DFT results

1. tetragonal CsAgO in I4/mmm, tetragonal, 300 K: r²SCAN+rVV10 frequency below which heat is carried in 100 nm grains (50%) 35 cm-1, frequency below which heat is carried in 100 nm grains (90%) 71 cm-1
2. As8Te9 in R-3m: HSE06+SOC undoped Seebeck coefficient (a, 300 K) -65 μV/K, undoped Seebeck coefficient (a, 600 K) -46 μV/K, undoped Seebeck coefficient (a, 900 K) -41 μV/K
3. PrOBr in P4/nmm: r²SCAN+rVV10 rms displacement along one axis at 0 K (Pr) 0.033 Å, rms displacement along one axis at 0 K (O) 0.054 Å, rms displacement along one axis at 0 K (Br) 0.046 Å
4. LiAlSi2O6·H2O in P1: r²SCAN largest shear thickness coupling k2 2.5 %, largest clamped film e31f 0.24 C/m², largest harvesting figure 1.2 GPa
5. orthorhombic Ca$_2$GeS$_3$ in Immm, orthorhombic: HSE06 electronic permittivity 7.45, refractive index 2.73, birefringence 0.572, reflectance below the gap 0.215, electronic polarisability 21.7 Å³ per formula unit
6. tetragonal ordered Ga$_{0.75}$Al$_{0.25}$P in I-42m, tetragonal, electrons: HSE06+SOC Seebeck coefficient at 300 K (doping 1e+18 per cm³) -516 μV/K, Seebeck coefficient at 300 K (doping 1e+19 per cm³) -319 μV/K, Seebeck coefficient at 300 K (doping 1e+20 per cm³) -136 μV/K, Seebeck coefficient at 300 K (doping 1e+21 per cm³) -40 μV/K
7. monoclinic Ba$_3$Sr$_2$Si$_2$N$_6$ in C2/c, monoclinic: r²SCAN vibrational free energy (50 K) 61 meV/atom, vibrational free energy (100 K) 58 meV/atom, vibrational free energy (200 K) 44 meV/atom, vibrational free energy (298 K) 23 meV/atom, vibrational free energy (600 K) -80 meV/atom, vibrational free energy (1000 K) -272 meV/atom
8. rhombohedral BaMg$_2$(PO$_4$)$_2$ in R-3, rhombohedral, holes: HSE06+SOC Seebeck coefficient at 600 K (doping 1e+18 per cm³) 800 μV/K, Seebeck coefficient at 600 K (doping 1e+19 per cm³) 602 μV/K, Seebeck coefficient at 600 K (doping 1e+20 per cm³) 404 μV/K, Seebeck coefficient at 600 K (doping 1e+21 per cm³) 212 μV/K
9. Ga2TeSe4 in I4/m: r²SCAN+rVV10 energy of formation -0.51 eV/atom
10. orthorhombic In$_2$Te$_2$S in Imm2, orthorhombic, 600 K: r²SCAN+rVV10 lattice thermal conductivity (a) 1.8 W/(m K), lattice thermal conductivity (b) 1.2 W/(m K), lattice thermal conductivity (c) 0.76 W/(m K)
11. trigonal BaMnIrO$_6$ in P312, trigonal, 300 K: r²SCAN+U lattice thermal conductivity 5.4 W/(m K), isotopically pure lattice thermal conductivity 5.5 W/(m K), lattice thermal conductivity in 100 nm grains 4.1 W/(m K), lattice thermal diffusivity 2.5 mm²/s, isochoric heat capacity 2.16 MJ/(m³ K), heat capacity weighted anharmonic linewidth percent of frequency 1.0
12. triclinic Li$_2$Sr$_6$Cr$_2$ON$_8$ in P-1, triclinic, electrons: r²SCAN+SOC highest power factor over relaxation time (300 K) 7.9 ×10¹⁰ W/(m K² s), highest power factor over relaxation time (600 K) 17 ×10¹⁰ W/(m K² s), highest power factor over relaxation time (900 K) 20 ×10¹⁰ W/(m K² s)